With RPBE on r2SCAN geometries, we obtain for one impact of a neutral 50 eV Ar atom on reconstructed bare β-Si3N4(0001) (off-normal angle 55°, line of incidence missing N at 0.5 Å below the top by 0.82 Å and Si at 1.9 Å below the top by 1.53 Å, substrate at 0 K) (remark: not checked against measurements; one trajectory, not a mean) a lasting energy change (of the relaxed slab and whatever left it, at rest, over the untouched slab and the free projectile) of 5.00 eV.